With r2SCAN, we obtain for FeThTe (F-43m) a theoretical bandgap of 0.23 eV.

With r²SCANh, of the electrons alone, at long wavelengths, we obtain for Na3Ag2AuS3 (Pnma) a birefringence of 0.467 and a refraction index of 2.128.

With phonons alone in r²SCAN, at 300 K, we obtain for NdB2C (Pmma) a r2SCAN electron mean free path at room temperature of 8.6 nm.

With r2SCAN, we obtain for MgGaAlO4 (P4122) a ρ_calc of 4.55 g/cc, a signed distance to the hull of all other phases (positive above) of -16 meV/atom and a cohesive energy per atom of 5.63 eV atom⁻¹.

Calculations on La2LuYTi4O10S4 (Amm2) with r2SCAN (remark: without LO-TO splitting) yield a highest Γ-point phonon frequency of 887 1/cm.

With r²SCAN+U, we obtain for the MgFeScO4 (0001) surface (R3m) (remark: may be polar) an E_surf of 1.47 J/m².

With r2SCAN, we obtain for Ba2Re2O9 (Pnma) a Debye sound velocity of 1.76 km/s, a longitudinal sound velocity along the fastest direction of 3.45 km/s, a lowest elastic wave velocity along any direction of 1.34 km/s, a characteristic acoustic impedance of the polycrystalline material of 17.7 MRayl and an amorphous limit of the lattice thermal conductivity at room temperature from the Cahill model of 0.51 W/(m·K).

With r²SCAN+rVV10, we obtain for CoHf3Ti3TaO16 (P1) a net spin moment of 0.00 Bohr magnetons per atom.